| Crystal | Symmetry | Theory | Remark | Result |
|---|---|---|---|---|
| CH3CoNa3O7P2 | P21/m | r2SCAN+rVV10 shifted to the HSE06 gap | - | n∞ 1.55; clamped-ion dielectric permittivity ε(∞) 2.41; refractive index n (λ = 589 nm) 1.56; long-wavelength birefringence 0.027; birefringence (λ = 589 nm) 0.030; Vd 71 |
| Cs2NdTbS4 | P-3m1 | hybrid DFT (HSE06) | 4f levels left out | computed minimum direct band gap 3.51 eV |
| Sr3AuSn3Bi2 | P-62m | r2SCAN+rVV10 | - | n(Au 5d) per atom summed over filled states 9.7; EF-referenced center of mass of the occupied Au 5d partial DOS -4.96 eV; n(Sn 5s) per atom summed over filled states 1.7; EF-referenced center of mass of the occupied Sn 5s partial DOS -6.96 eV; n(Sn 5p) per atom summed over filled states 2.9; EF-referenced center of mass of the occupied Sn 5p partial DOS -2.66 eV |
| Rb3Sn2I5Cl2 | I4/mmm | r2SCAN+rVV10 | - | n(Rb 4p) per atom summed over filled states 6.0; centre of gravity of the occupied Rb 4p states with respect to the top of the valence band -12.01 eV; n(Sn 5s) per atom summed over filled states 1.9; centre of gravity of the occupied Sn 5s states with respect to the top of the valence band -6.23 eV; n(Sn 5p) per atom summed over filled states 1.7; n(I 5p) per atom summed over filled states 5.4 |
| Ba2ZrGeO6 | Fm-3m | hybrid DFT (HSE06) | - | computed minimum direct band gap 5.65 eV; computed energy gap including spin-orbit interaction 5.59 eV |
| NaLi2TaSe4 | P-42m | r2SCAN+rVV10 | - | Bader partial charge averaged over Na sites 0.86 e; Bader partial charge averaged over Li sites 0.88 e; Bader partial charge averaged over Ta sites 1.78 e; Bader partial charge averaged over Se sites -1.10 e |
| LaAsO3 | R3m | DFT (r2SCAN) | - | computed minimum direct band gap 4.59 eV |
| Nb4Ga2CN | P-3m1 | DFT (r2SCAN) | - | ε′(633 nm) 4.1; imaginary part of the relative permittivity at 633 nm 22 |